First-principles data

## reaction Ti(N(CH3)2)3Cp(g) + 2/3 Si3H8(g) → TiSi2(s) + 3 CH3NCH2(g) + 5/2 C2H4(g) + 5/3 H2(g)
r²SCAN+rVV10//rev-vdW-DF2 results
remark: this method missed its lab check, putting depositions too far uphill
ZPE-uncorrected reaction energy (electronic energies only): 4.19 eV
ΔrG at 200 °C, pi = 1 bar for every gas: 0.11 eV
ΔrG at 300 °C, pi = 1 bar for every gas: -0.68 eV
ΔrG at 400 °C, pi = 1 bar for every gas: -1.46 eV

## the reaction Ni(tmeda)Cl2(g) + H2(g) → Ni(s) + tmeda(g) + 2 HCl(g), tmeda: tetramethylethylenediamine
optB88-vdW//rev-vdW-DF2 results
remark: this method missed its lab check, putting depositions too far uphill
ZPE-uncorrected reaction energy (electronic energies only): 0.83 eV
ΔrG at 200 °C, pi = 1 bar for every gas: -0.16 eV
ΔrG at 300 °C, pi = 1 bar for every gas: -0.34 eV
ΔrG at 400 °C, pi = 1 bar for every gas: -0.53 eV

## reaction Ru(acac)3(g) + 57/4 O2(g) → Ru(s) + 9 CO2(g) + 6 CO(g) + 21/2 H2O(g), acac: acetylacetonate
RPBE//rev-vdW-DF2 results
remark: this method missed its lab check, putting depositions too far uphill
ZPE-uncorrected reaction energy (electronic energies only): -52.77 eV
ΔrG at 200 °C, pi = 1 bar for every gas: -60.20 eV
ΔrG at 300 °C, pi = 1 bar for every gas: -61.69 eV
ΔrG at 400 °C, pi = 1 bar for every gas: -63.18 eV

## reaction NbCp(CO)4(g) + 2 SiH3CH3(g) → NbSi2(s) + 5/3 CH3CCH(g) + 4 CO(g) + 7/6 H2(g) + 2 CH4(g)
rev-vdW-DF2 results
remark: this method missed its lab check, putting depositions too far uphill
ZPE-uncorrected reaction energy (electronic energies only): 3.62 eV
ΔrG at 200 °C, pi = 1 bar for every gas: -0.37 eV
ΔrG at 300 °C, pi = 1 bar for every gas: -1.17 eV
ΔrG at 400 °C, pi = 1 bar for every gas: -1.95 eV